| compound | symmetry | theory | remark | bulk modulus [GPa] |
|---|---|---|---|---|
| tetragonal Sc₄CoAg₃ | P4/mmm | PET-OMat-S (machine-learned potential) | - | 87 |
| cubic LiHfRhPb | F4̄3m | PET-OMat-S (machine-learned potential) | - | 118 |
| monoclinic K₂Li₂HfS₄ | C2/m | r2SCAN meta-GGA | - | 41 |
| orthorhombic Mg₅Sc₃ | Cmmm | DFT (PBEsol) | - | 48 |
| tetragonal Sr₂PbO₄ | I4/mmm | vdW-DF-C09 | - | 102 |
| tetragonal Ga₂CS | I4̄2d | r2SCAN meta-GGA | doubtful | 115 |
| WMoS4 | P-6m2 | GFN1-xTB (tight binding) | doubtful: it relaxed to a cell whose proportions differ from the given one's by over 8% | 59 |
| AgCuHgPbS4 | I-4 | PET-OMAD-S (machine-learned potential) | - | 60 |
| CrFe2Ni9 | P4/mmm | MACE-MPA-0 (machine-learned potential) | - | 206 |
| Co5Pt4Ni | P3m1 | EAM (force field) | - | 210 |
| tetragonal CaCdO₂ | P4/mmm | MACE-MPA-0 (machine-learned potential) | - | 105 |
| KTlBiH | P3m1 | PET-OMat-S (machine-learned potential) | - | 12 |